{"formula": "a-InGaZnO₄ cooled at a rate of 270 × 10¹² K/s", "case": "In atom (neighbours O at 2.06, 2.15, 2.19, 2.20, 2.21 and 2.37 Å; nearest metal Ga at 3.09 Å; 3.48 Å from the defect) at interstitial H (charge 0; as H on metal; nearest metals Zn at 1.7 Å, Ga at 2.4 Å, Zn at 2.5 Å, Ga at 2.8 Å and In at 3.0 Å)", "xc": "LAK on r2SCAN geometries", "remark": "a learned potential made the glass; the structure isn't a minimum in HSE06; this form is never the stable one in HSE06", "s-projected atomic spin population (PAW sphere) [electrons]": -0.002, "p-orbital spin population in the atom's PAW sphere [electrons]": -0.002, "atomic d spin population ρd within the PAW radius [electrons]": 0.001}
{"formula": "organosilicate glass (SiCOH) with CH3/Si = 1 (Si₂₂C₂₂O₃₃H₆₆ model)", "case": "one H2O molecule, at rest in the deepest energy well of a single cell, centered 2.72 Å from the closest atom of the undisturbed matrix, with a closest contact of 2.14 Å between H and O", "xc": "r2SCAN+rVV10", "remark": "the glass is a bond-switching model", "highest harmonic frequency from the guest-only partial Hessian [cm^-1]": 3810, "2nd highest harmonic frequency of the guest (host atoms fixed) [cm^-1]": 3690, "3rd highest guest harmonic frequency in the frozen-host approximation [cm^-1]": 1630, "guest harm. vib. freq. (4th highest, glass fixed) [cm^-1]": 430, "guest harm. vib. freq. (5th highest, glass fixed) [cm^-1]": 350, "guest harm. vib. freq. (6th highest, glass fixed) [cm^-1]": 260}